Calculated properties

Calculations on the gas-phase reaction MoF6 + cyclo[NHSiH2NHSiH2] → Mo(NHSiH2NHSiH2F)F5 (second reactant: a molecular model of a silazane ring of two Si; surface modeled: silicon nitride) with ωB97X-D3(BJ) yield a Mo-F distance (reacting bond in the first reactant) of 1.82 Å, a Mo-F Mayer bond order (reacting bond in the first reactant) of 0.97 and a Hirshfeld charge on the Mo in the first reactant of 1.15 e.

With ωB97X-D3(BJ), we obtain for the MoF₆ + Si₂H₆ → MoHF₅ + SiH₃SiH₂F ligand-exchange transition state in the gas phase (on the singlet surface) a Mo-F distance (breaking bond) of 2.03 Å, a Mo-F Mayer bond order (breaking bond) of 0.51, a Si-H distance (breaking bond) of 1.63 Å, a Si-H Mayer bond order (breaking bond) of 0.42, a Mo-H distance (forming bond) of 1.80 Å and a Mo-H Mayer bond order (forming bond) of 0.52.

Calculations on gas-phase silyl group transfer between MoOF₄ and SiH₄ producing MoO(SiH₃)F₃ and HF with ωB97X-D3(BJ) yield a Mo-F distance (reacting bond in the first reactant) of 1.84 Å, a Mo-F Mayer bond order (reacting bond in the first reactant) of 0.90, a Hirshfeld charge on the Mo in the first reactant of 1.13 e, a H-Si distance (reacting bond in the second reactant) of 1.48 Å and a H-Si Mayer bond order (reacting bond in the second reactant) of 0.96.

With ωB97X-D3(BJ), we obtain for the metathesis reaction MoOF₄ + SiH(CH₃)₃ → MoH(O)F₃ + SiF(CH₃)₃ in the gas phase a Mo-F distance (reacting bond in the first reactant) of 1.84 Å, a Mo-F Mayer bond order (reacting bond in the first reactant) of 0.90, a Hirshfeld charge on the Mo in the first reactant of 1.13 e, a Si-H distance (reacting bond in the second reactant) of 1.49 Å, a Si-H Mayer bond order (reacting bond in the second reactant) of 0.94 and a Hirshfeld charge on the Si in the second reactant of 0.36 e.

Calculations on the reactant complex of the gas-phase ligand exchange MoOF4 + Al(CH3)3 → MoO(CH3)F3 + Al(CH3)2F (singlet) with ωB97X-D3(BJ) yield a Mo-F distance (bond that the reaction breaks) of 1.89 Å, a Mo-F Mayer bond order (bond that the reaction breaks) of 0.67, a Al-C distance (bond that the reaction breaks) of 1.97 Å, a Al-C Mayer bond order (bond that the reaction breaks) of 1.04, a Mo-C distance (bond that the reaction forms) of 3.79 Å and a Mo-C Mayer bond order (bond that the reaction forms) of 0.02.

Calculations on the transition state of the gas-phase ligand exchange MoOF4 + SiH3N(CH3)2 → MoO(N(CH3)2)F3 + SiH3F (on the singlet surface) with ωB97X-V yield a Mo-F distance (breaking bond) of 2.21 Å, a Mo-F Mayer bond order (breaking bond) of 0.31, a Si-N distance (breaking bond) of 2.05 Å, a Si-N Mayer bond order (breaking bond) of 0.55, a Mo-N distance (forming bond) of 2.12 Å and a Mo-N Mayer bond order (forming bond) of 0.67.

Calculations on the transition state of the gas-phase reaction MoOF4 + Si(OCH3)(OSiH3)3 → MoO(OSi(OSiH3)3)F3 + CH3F (singlet path; second reactant: a molecular model of a methoxy group; surface modeled: silica) with ωB97X-D3(BJ) yield a Mo-F distance (breaking bond) of 2.05 Å, a Mo-F Mayer bond order (breaking bond) of 0.42, a C-O distance (breaking bond) of 2.12 Å, a C-O Mayer bond order (breaking bond) of 0.25, a Mo-O distance (forming bond) of 1.97 Å and a Mo-O Mayer bond order (forming bond) of 0.60.

With ωB97X-D3(BJ), we obtain for the gas-phase reaction MoF6 + SiH(NH2)3 → MoHF5 + SiF(NH2)3 (second reactant: a molecular model of a hydride on nitride; surface modeled: silicon nitride) a Mo-F distance (reacting bond in the first reactant) of 1.82 Å, a Mo-F Mayer bond order (reacting bond in the first reactant) of 0.97, a Hirshfeld charge on the Mo in the first reactant of 1.15 e, a Si-H distance (reacting bond in the second reactant) of 1.49 Å, a Si-H Mayer bond order (reacting bond in the second reactant) of 0.95 and a Hirshfeld charge on the Si in the second reactant of 0.42 e.